Calculations on a defect pair of magnesium replacing hafnium and magnesium replacing hafnium in ferroelectric orthorhombic HfO2 with HSE06 (remark: the host may rearrange around Mg_Hf–Mg_Hf(0); the host may rearrange around Mg_Hf(+1)) yield a binding energy (positive if they attract) (Fermi level at the host's own trapped hole's level) of 0.57 eV.
With HSE06, we obtain for a vacancy of Si next to interstitial Li in alpha-quartz SiO2 (P3221) (remark: the atom fills the vacancy; v_Si–Li_i(-3) may not be converged; v_Si(-4) may not be converged; the host may rearrange around Li_i(-1)) a binding energy (positive if they attract) (Fermi level at the conduction band's bottom) of 3.75 eV.